DFT results

| compound | case | method | remark | direct nonradiative multiphonon electron capture cross section at T = 300 K, initial charge state -1 [cm²] |
|---|---|---|---|---|
| alpha-quartz silicon(IV) oxide | Ir_Si defect, total magnetization (μB): 2 for q = -1, 1 for q = -2 | HISS + one-dimensional multiphonon theory with HSE06 coupling | from an extrapolated curve; the repulsion is overstated; such values missed their lab check badly, and real capture can be far faster | 3.8e-21 |